First-principles data

Q: What does ωB97M-V//ωB97X-D3(BJ) give for the gas-phase ion-pair formation e⁻ + SnH2Ph → SnHPh⁺ + H⁻ + e⁻ (remark: not checked against measurements)?
A: The thermochemical threshold at 0 K is 9.01 eV.

Q: What does DD-RSH-CAM give for interstitial W in α-quartz GeO2 [P3121] (remark: the guest may have taken a host atom's site; this charge state isn't settled)?
A: The d_NN(W–O) at q = +6 is 1.72 angstrom and the d_NN(W–O) at q = +3 is 1.78 angstrom.

Q: What does r²SCAN+rVV10 give for the reaction EtOH → OEt* + H* (by O-H scission; EtOH = ethanol) on amorphous TiO2 with 4.1 OH per nm² (1.46 nm² cell) (remark: one patch of a glass that a learned potential made; the saddle may be that of another motion)?
A: The Bader net atomic charge of the reacting Ti at the saddle point is 2.33 e and the Bader net atomic charge of the reacting H at the saddle point is 0.61 e.

Task: estimate the optB88-vdW//rev-vdW-DF2 result for the elementary step cyclo[CH2CH2CHCHCH]* → CpH* + H* over Mo(110) (remark: the same calculation in rev-vdW-DF2 missed its lab check).
Answer: forward barrier E_a,fwd, referenced to the adsorbed reactant 0.20 eV

Task: estimate the scalar-relativistic CCSD(T) result for an isolated pair of neutral K and Pt atoms (lowest electronic state found, head-on collision, by centre-of-mass energy) (remark: not checked against measurements).
Answer: apsis of the collision at 300 eV 0.851 angstrom, apsis of the collision at 1000 eV 0.621 angstrom and apsis of the collision at 3000 eV 0.439 angstrom

Task: estimate the optB88-vdW//rev-vdW-DF2 result for the reaction SiH3OC(CH3)(CHC(CH3)(O))* → acac* + SiH3* on Sc/Si-terminated ScSi(010) (axes c < a < b) (acac: acetylacetonate) (remark: the same calculation in rev-vdW-DF2 missed its lab check; the program warned about an electronic state; a lower, chelated state may have been missed; it probably has a faster way to split).
Answer: forward barrier E_a,fwd, referenced to the adsorbed reactant 0.20 eV

Q: What does DFT-r2SCAN give for polar orthorhombic (Pca2_1) ZrO2, La on 6.25% of cation sites, compensating O vacancies on 1.56% of O sites, uncompensated O vacancies on 1.56% of O sites (stress-free, one quasi-random Zr30La2O62 cell) (remark: not checked against measurements)?
A: The lattice constant a is 5.310 angstrom, the lattice constant b is 5.092 angstrom and the c-axis lattice parameter is 5.138 angstrom.

Q: What does r²SCAN+rVV10 give for the reaction Zn-O + H2O → Zn-OH + H-O of one molecule with one Zn-O bond in InGaZnO4 (amorphous) (at one 1.89 Å bond picked as typical, with the attacked Zn bonded to 4 O, and the leaving O to 2 Ga and 1 Zn at angles of 114° and 128° to the bond, with the molecule beside it, before it reacts) (remark: a learned potential made the glass; other bonds change too)?
A: The leaving-group distance d(Zn–O_lg) at the attacked Zn is 1.89 angstrom, the Zn(attacked)–O(molecule) distance is 3.37 angstrom, the distance between the attacking molecule's oxygen and the transferring hydrogen is 1.01 angstrom and the separation between the departing oxygen and the hydrogen being transferred is 1.46 angstrom.

Q: What does PW6B95-D3(BJ)//ωB97X-D3(BJ) give for the gas-phase formation of Si(CH3)3(OCHO) and HCl from SiCl(CH3)3 and HCOOH by protonolysis?
A: The enthalpy change from reactants to products at 298 K is 6.5 kJ mol⁻¹.

Q: What does DD-r²SCAN give for Cr on Hf's site in HfZrO4 [Pc] (an ordered alloy, in its lowest form at each charge) (remark: the supercell may bias an open shell's anisotropy; not checked against measurements)?
A: The linear strain dependence of the formation energy under in-plane biaxial tension on (001), defect charge -1, Fermi level pinned at the valence band edge is 35 meV/% and the rate of change of formation energy with axial tensile strain, stress applied along [100] only, charge -1, electron chemical potential at the valence band maximum is 15 meV/%.

Q: What does rev-vdW-DF2 give for Hf in place of one Ni atom 3.8 Å below the Ni-terminated δ-Ni2Si(100) surface (axes b < a < c) (remark: a whole plane shifted sideways, so it may depend on the slab's size)?
A: The height of the hafnium atom over the uppermost atoms of the pristine surface is -3.39 angstrom, the Hf displacement from the ideal lattice site is 0.38 angstrom, the shortest d(Hf–Si) is 2.57 angstrom, the shortest d(Hf–Ni) is 2.60 angstrom, the q_Bader(Hf) is 1.35 e and the maximum host-atom displacement Δr_max is 0.63 angstrom.

Task: estimate the CCSD(T)//ωB97X-D3(BJ) result for gaseous GeH(OH) (name: hydrido(hydroxo)germanium) (remark: not checked against measurements).
Answer: ionization energy without geometry relaxation 9.41 eV, adiabatic ionization energy 9.10 eV, vertical electron affinity EA_v 0.38 eV, adiabatic EA 0.54 eV and VDE (anion) 0.62 eV

Q: What does HISS give for interstitial H near the interface of SiO2 on Si(110) (5.2 Å into the amorphous SiO2 from interface 2, bonded to 1 O at charge +1, bonded to 1 Si at charge -1, Fermi level at the VBM of Si, against H2 molecules) (remark: one site in one model; not checked against measurements)?
A: The E_f (q = +1) is 0.61 eV and the E_f (q = -1) is 3.37 eV.

Task: estimate the r²SCAN+rVV10 + spin-orbit coupling result for Pb on In's site in free-standing monolayer InSe (remark: such values missed their lab check).
Answer: charge-state transition level (1+/0) referenced to the VBM 1.05 eV, donor ionization energy (1+/0) 1.00 eV, (+1/0) charge transition level relative to the vacuum level -5.19 eV, acceptor ionization energy (0/1−) 1.69 eV, charge-state transition level (0/1−) under the CBM 0.36 eV and (0/-1) charge transition level relative to the vacuum level -4.55 eV

Q: What does PBEsol + Landauer transport give for S_Sc substitution at the Σ5 (310)[001] STGB in Cu3Au-type Al3Sc (1.89 solute atoms per nm²) (remark: the same calculation in r2SCAN missed its lab check on pure metals' clean boundaries; may not be converged)?
A: The impurity-induced excess boundary resistance (resistance × area) is 0.31 fΩ m², the Sharvin-corrected specific resistance is 2.07 fΩ m², the mean electron reflection probability is 54.6 % and the Landauer–Büttiker conductance per unit area is 0.2638 ×10¹⁵ S/m².

Q: What does rev-vdW-DF2//r²SCAN+rVV10 give for the reaction [C5H7O2]* + Mo(NtBu)2(NMe2)2 → NMe2* + [C5H7O2]Mo(NtBu)2(NMe2)* (Mo(NtBu)2(NMe2)2 = bis(tert-butylimido)bis(dimethylamido)molybdenum) at a full inhibitor layer of acetylacetone (enol) (bound by Hacac + OH* → C5H7O2* + H2O; 3.6 per nm²), less one molecule per cell, on amorphous Al2O3 surface bearing 7.2 OH groups per nm² (1.11 nm² cell) (remark: not checked against measurements; a lower path may exist; one patch of a glass that a learned potential made; the slab has a lower form)?
A: The TS energy relative to separated reactants is 1.84 eV.

Task: estimate the r²SCAN+rVV10 result for antiparallel bilayer PtS2 sliding from AbC AcB to AbC BaC stacking (under a vertical pressure of 4 GPa, sites lettered from the bottom, anions in capitals) (remark: this method missed its lab check).
Answer: Frenkel–Kontorova width of a shear-type domain wall 2.12 nm

Task: estimate the B2GP-PLYP-D3(BJ)//ωB97X-D3(BJ) result for the gas-phase dissociation VH3 → VH2 + H (remark: not checked against measurements).
Answer: ΔE_diss(0 K) 2.13 eV

Task: estimate the r²SCAN+rVV10 result for an SnS-type monolayer of SnSe (at -2% strain along the armchair axis with the other axis held, uniform polarization reversal at fixed lattice) (remark: not checked against measurements).
Answer: energy barrier for polarization reversal 37.33 meV per 4-atom cell

Task: estimate the r²SCAN+rVV10//rev-vdW-DF2 result for dissociation of adsorbed MoCl4 into MoCl3* and Cl* on Si-terminated Mo3Si(110) (remark: the same calculation in rev-vdW-DF2 missed its lab check; it probably has a faster way to split).
Answer: forward barrier E_a,fwd, referenced to the adsorbed reactant 0.12 eV and apparent activation energy relative to the gas-phase reactant -2.86 eV

Q: What does r²SCAN+rVV10 give for polar orthorhombic (Pca21) Hf0.5Zr0.5O2 with Zn on 3.12% of the cation sites and compensating vacancies on 1.56% of the O sites ((111) film at -2% biaxial strain, one quasi-random Zr16Hf15ZnO63 cell, single domain, axis 1 the long one and 3 along the polarization as counted from fluorite) (remark: not checked against measurements)?
A: The elastic modulus C44 is 88 GPa, the elastic modulus C55 is 92 GPa and the elastic modulus C66 is 128 GPa.

Task: estimate the r²SCAN+rVV10 on rescaled PBEsol geometries result for the close-packed B-type step (triangular microfacet) on the (111) surface of rhodium [No. 225] (unreconstructed, one layer high, from the vicinal (221) surface with terraces 7.7 Å wide) (remark: this method missed its lab check; run without spin, though a magnetic state lies lower).
Answer: step formation energy E_step per unit cell along the step 502 meV and step formation energy β per unit length 187.2 meV/Å

Q: What does DFT-HSE06 give for Na on Al's site in zinc-blende AlAs [F-43m]?
A: The charge-state transition level (1+/0) referenced to the VBM is 0.36 eV, the donor ionization energy (1+/0) is 1.73 eV, the acceptor ionization energy (0/1−) is 0.65 eV, the charge-state transition level (0/1−) under the CBM is 1.44 eV, the charge-state transition level (1−/2−) referenced to the VBM is 0.98 eV and the charge-state transition level (1−/2−) under the CBM is 1.11 eV.

Q: What does transition-state theory on optB88-vdW//r²SCAN+rVV10 give for the reaction C-H* + RuO4 → C-(RuO4·H)* at a full inhibitor layer of bis(dimethylamino)dimethylsilane (bound by SiMe2(NMe2)2 + H* → SiC4H12N* + C2H7N; 0.7 per nm²) on SiOCH model surface of methylated a-SiO2 (2.8 Si-CH3/nm², 1.4 OH/nm²) (1.45 nm² cell, gas at 10 Pa) (remark: not checked against measurements; one patch of a glass that a learned potential made; the slab may have a lower form; with estimated vibrations)?
A: The log10 k_fwd (k_fwd in s⁻¹, adsorbed reactant) at 250 °C is -0.8.

Q: What does DFT-HSE06 give for the point defect Ag_{Ga} in α-gallium nitride (net spin 3 μB at charge +1 and 2 μB at charge 0) (remark: such values missed their lab check)?
A: The energy released on relaxing charge state +1 from the equilibrium geometry of charge state 0 to its own is 0.35 eV, the Huang–Rhys factor in charge state +1, starting from the geometry of charge state 0 is 8.2, the accepting-mode phonon energy ħΩ for charge state +1, along the +1/0 configuration coordinate is 32 meV, the energy released on relaxing charge state 0 from the equilibrium geometry of charge state +1 to its own is 0.38 eV, the Huang–Rhys factor in charge state 0, starting from the geometry of charge state +1 is 8.3 and the accepting-mode phonon energy ħΩ for charge state 0, along the +1/0 configuration coordinate is 34 meV.

Task: estimate the ωB97M(2) with measured sublimation enthalpies and rev-vdW-DF2's formation energy of the solid result for the reaction 7 AlH3(N(CH3)3)(g) + TiCl4(g) → Al3Ti(s) + 4 AlH2Cl(g) + 7 N(CH3)3(g) + 13/2 H2(g) (remark: the same calculation in ωB97M-V missed its lab check).
Answer: enthalpy change of the reaction at 298 K 2.54 eV

Q: What does B2GP-PLYP-D3(BJ)//ωB97X-D3(BJ) give for the dissociative (e,2e) reaction of gas-phase GaCl yielding Ga⁺ and atomic Cl (remark: not checked against measurements)?
A: The thermochemical threshold at 0 K is 10.69 eV.

Task: estimate the HSE06 on r²SCAN geometries result for an In atom (bonded to 5 O; to 6 O without the defect; 3.22 Å from the defect) at interstitial H (charge -1; as H on metal; nearest metals In at 1.8 Å, In at 2.3 Å, In at 2.5 Å, In at 2.5 Å and In at 3.2 Å) in amorphous In2O3 (remark: such values missed their lab check, which had only other elements; a learned potential made the glass; usually not the lowest form at this charge).
Answer: ¹¹⁵In quadrupolar coupling constant C_Q 202 MHz

Q: What does rev-vdW-DF2 give for the reaction Si2H6* → SiH3SiH2* + H* on W(110) (remark: it probably has a faster way to split; further bonds break past the saddle)?
A: The Si–H distance in the transition state, breaking bond is 2.03 angstrom, the TS imaginary mode frequency with a frozen slab (absolute value) is 492 cm^-1, the transition-state net Bader charge of the adsorbate is -1.05 e and the zero-point energy correction to the forward activation energy is -0.05 eV.

Q: What does ωB97X-D3(BJ) give for gaseous Pt(allyl)2⁺ (doublet, cation of: bis(allyl)platinum)?
A: The Hirshfeld charge on Pt is 0.43 e, the Hirshfeld charge on each allyl ligand is 0.29 e, the integrated spin density on the Pt atom (Hirshfeld partitioning) is 0.33 and the Hirshfeld spin population on each allyl ligand is 0.34.

Task: estimate the DD-PBE0 result for an interstitial O2 molecule in amorphous In-Ga oxide (In:Ga = 3:1) (at a site beside a void where it rests at charge 0 as a triplet O2 molecule, with O bonded to no metal, and O bonded to no metal, Fermi level at the conduction band minimum, against O2 gas) (remark: a learned potential made the glass; not checked against measurements, and a related check on crystals missed; without dispersion; one site in one model).
Answer: E_f (q = 0) 1.24 eV, E_f (q = -1) 0.29 eV and E_f (q = -2) -0.13 eV

Q: What does rev-vdW-DF2 on r²SCAN+rVV10 geometries give for one Kr atom in amorphous HfSiO4 (at one cell's bottleneck, in a ring of 3 Hf, 4 Si and 7 O atoms, centred 1.6 Å from the nearest atom of the undisturbed glass, closest contact Kr to O 2.69 Å) (remark: not checked against measurements; a learned potential made the glass)?
A: The energy barrier for permeation from the gas phase to the highest saddle point on the most favourable path through the glass is 2.75 eV and the bottleneck energy of the easiest diffusion path through the glass, relative to the most stable site is 2.87 eV.